Computed values

We ran SG4 on monoclinic FrRbSe2S2 (No. 12) (remark: doubtful: the cell and its end members may not have kept one structure) and found that its E_mix (ref. FrRbSe4 and FrRbS4, both C2/m) is 23.21 meV per atom.
We ran SG4 on monoclinic FrRbSeS3 (No. 8) (remark: doubtful: the cell and its end members may not have kept one structure) and found that its E_mix (ref. FrRbSe4 and FrRbS4, both C2/m) is 13.03 meV per atom.